O-deficient site (V_O) with 2 F added, close to the a-HfO$_2$/a-In$_3$GaZn$_2$O$_8$ interface (2.9 Å into the a-In$_3$GaZn$_2$O$_8$ from interface 1) was studied in DFT-r2SCAN (remark: one site in one model; includes a wider rearrangement of the stack; a lower structure may be missing; its depth differs with its charge; not checked against measurements), where its binding energy relative to 2 separated F interstitials 5.4 Å deep in amorphous In$_3$GaZn$_2$O$_8$ (positive for binding), with the Fermi level at the a-In$_3$GaZn$_2$O$_8$ VBM equals 2.99 eV.